a free-standing (001) film of 6 cation layers cut from polar orthorhombic (Pca21) Hf0.5Zr0.5O2 (polar axis c, Hf and Zr in alternate planes, with 2 H2O taken up on each face and 1 × (H⁺ taken off on the positive face and H⁺ added on the negative face) per 26 Å² cell) was studied in r²SCAN+rVV10 (remark: not checked against measurements), where its average bond length of 3-fold coordinated O at the negative polar surface equals 2.10 angstrom, its average net Bader charge of O with 3 cation neighbors at the P− surface equals -1.31 e, its average bond length of 4-fold coordinated O at the negative polar surface equals 2.19 angstrom, its average net Bader charge of O with 4 cation neighbors at the P− surface equals -1.34 e, its average cation–OH bond length for 1-fold coordinated OH on the negative polar surface equals 2.14 angstrom and its average Bader charge of OH coordinated to 1 cation on the negatively polarized surface equals -0.69 e.
a free-standing (-111) film of 5 cation layers cut from monoclinic (P21/c) ZrO2 (with 1 H2O taken up on each face per 44 Å² cell) was studied in r²SCAN+rVV10 (remark: not checked against measurements), where its average surface M–O_3c bond length equals 2.14 angstrom, its mean Bader charge of 3-coordinate oxygen at the surface equals -1.32 e, its average surface M–O_4c bond length equals 2.20 angstrom, its mean Bader charge of 4-coordinate oxygen at the surface equals -1.35 e, its ⟨d_M–OH⟩ for surface μ_2-OH equals 2.25 angstrom and its average Bader charge of surface OH bonded to 2 cations equals -0.70 e.